crystal  system  theory  remark  result
an O vacancy in amorphous In2O3 (in cells of 150 atoms)  mean over sites  DFT-r2SCAN  a learned potential made the glass; probably too shallow; leaves out levels buried in the valence band, so may be too shallow; some of its traps are shallow in r2SCAN, and may ionise in a larger cell  filled Kohn-Sham defect level relative to the conduction band minimum (charge 0) -0.18 eV
an O vacancy in amorphous In-Ga-Sn oxide (In:Ga:Sn = 1:1:1)  mean over sites  DFT-HSE06  a learned potential made the glass; probably too shallow; leaves out levels buried in the valence band, so may be too shallow; some of its traps are shallow in r2SCAN, and may ionise in a larger cell  filled Kohn-Sham defect level relative to the conduction band minimum (charge 0) -1.28 eV
H-occupied O vacancy in amorphous In-W oxide with In:W = 14:1  site average  HISS  a learned potential made the glass; not checked against measurements; leaves out levels buried in the valence band, so may be too shallow; some of its traps are shallow in r2SCAN, and may ionise in a larger cell  filled Kohn-Sham defect level relative to the conduction band minimum (charge -1) -1.06 eV
V_O in amorphous Sn-Zn-O (Sn:Zn = 1:2 at. ratio)  site average  HSE06 (relaxed in HSE06)  a learned potential made the glass; probably too shallow; leaves out levels buried in the valence band, so may be too shallow; some of its traps are shallow in r2SCAN, and may ionise in a larger cell  filled Kohn-Sham defect level relative to the conduction band minimum (charge 0) -1.42 eV
interstitial H in amorphous In-Si oxide (In:Si = 5:1)  mean over sites  HISS  a learned potential made the glass; not checked against measurements; leaves out levels buried in the valence band, so may be too shallow; some of its traps are shallow in r2SCAN, and may ionise in a larger cell  filled Kohn-Sham defect level relative to the conduction band minimum (charge -1, as a hydroxyl beside two trapped electrons) -1.12 eV
a-Ga-Sn-Zn-O (Ga:Sn:Zn = 1:2:4) containing an H_i defect  site average  HISS  a learned potential made the glass; not checked against measurements; leaves out levels buried in the valence band, so may be too shallow  filled Kohn-Sham defect level relative to the conduction band minimum (charge -1, as a hydroxyl beside two trapped electrons) -1.79 eV